Within DFT (PBE), orthorhombic GeSi3O8 (Cmmm, no. 65) (biaxially strained by +1.5% in the (010) plane) is found to have a theoretical VBM–CBM gap of 3.23 eV.